Q: What does r2SCAN meta-GGA give for Cs<sub>2</sub>TlAlF<sub>6</sub> (Fm-3m)?
A: The Al–F nearest-neighbor distance is 1.82 Å, the Tl–F nearest-neighbor distance is 2.70 Å and the Cs–F nearest-neighbor distance is 3.23 Å.

Q: What does r2SCAN meta-GGA give for ScIrGa<sub>4</sub> (Cmcm)?
A: The average volume of scandium atoms by Bader partitioning is 12.0 Å^3, the average volume of iridium atoms by Bader partitioning is 22.7 Å^3 and the average volume of gallium atoms by Bader partitioning is 16.8 Å^3.